DFT results

| Formula | Space group | System | Functional | Remark | Result |
|---|---|---|---|---|---|
| hexagonal Al1 N1 Ti2 | P63/mmc | sodium interstitial migration | RPBE on r2SCAN geometries | not checked against measurements | E_m in the (001) plane 0.24 eV; E_m (3D), upper bound 6.29 eV; transition-state solution energy of Na, highest saddle, vs. elemental bulk Na 5.07 eV |
| diffusion of the pair of substitutional Zr and a vacancy on Si sites along the (211) twin boundary in C11b WSi2 | - | - | PBEsol | not checked against measurements | energy barrier to migration along [1-20] 3.81 eV; energy barrier to migration along [21-5] 3.81 eV; minimum migration barrier over directions, relative to the bulk value 2.09 eV |
| NbN | P-6m2 | Be migration by the vacancy mechanism, on Nb's site, paired with a vacancy of Nb | PBEsol on r2SCAN geometries | not checked against measurements; activation energies built on it missed their lab check | E_m in the (001) plane 2.77 eV; E_m (3D), upper bound 2.95 eV; E_saddle,max (solute hops) − E_min (solute–vacancy pair) 0.74 eV |
| ZrB2 | P6/mmm | Ti migration by the vacancy mechanism, on Zr's site, paired with a vacancy of Zr | HSE06 on r2SCAN geometries | not checked against measurements; a hybrid on so coarse a k-mesh is unreliable in a metal; activation energies built on it missed their lab check | E_m in the (001) plane 6.01 eV |